Computed values

## TaMo7 in P4/mmm
Ziman's formula (on r²SCAN's electron-phonon coupling, with PBEsol's spin-orbit correction) results
relative increase in electron-phonon resistivity with temperature at room temperature in r²SCAN (spin-orbit correction included, if any): 0.384 % per K

## LiPt3Be2 in P4/mmm, spin-orbit: if heavy
Ziman's formula (on r²SCAN's electron-phonon coupling, with PBEsol's spin-orbit correction) results
relative increase in electron-phonon resistivity with temperature at room temperature in r²SCAN (spin-orbit correction included, if any): 0.410 % per K

## TaNi6In in P4/mmm
Ziman's formula (on r²SCAN's electron-phonon coupling, with PBEsol's spin-orbit correction) results
relative increase in electron-phonon resistivity with temperature at room temperature in r²SCAN (spin-orbit correction included, if any): 0.367 % per K

## HfTa3C4 in R-3m, spin-orbit: if heavy
Ziman's formula (on r²SCAN's electron-phonon coupling, with PBEsol's spin-orbit correction) results
relative increase in electron-phonon resistivity with temperature at room temperature in r²SCAN (spin-orbit correction included, if any): 0.403 % per K